a-InGaZnO4, O atom (bonded to 2 Ga and 1 Zn; 2.91 Å from the defect) at an O vacancy holding two H (charge +2; as one H on metal and a hydroxyl; the missing O was bonded to 3 In and 1 Ga; nearest metals In at 2.1 Å, In at 2.2 Å, Ga at 2.3 Å, In at 2.4 Å and Ga at 3.4 Å) by LAK on r²SCAN geometries (remark: such values missed their lab check; a learned potential made the glass) -> ¹⁷O quadrupolar coupling constant C_Q 5.01 MHz